At the r2SCAN molecular dynamics level, the recoil ejection of O from the surface of O-modified W(110) (3.5 O nm⁻² added to the bare surface) (kick along the outward normal to the O atom, which has 3 O-W bonds to the surface and is outermost, 0.85 nm² cell at 0 K) (remark: not checked against measurements) shows an outward kinetic energy left to the O once it has escaped (estimated after a recoil of 7.79 eV) of 0.20 eV and an outward kinetic energy left to the O once it has escaped (estimated after a recoil of 10.79 eV) of 3.24 eV.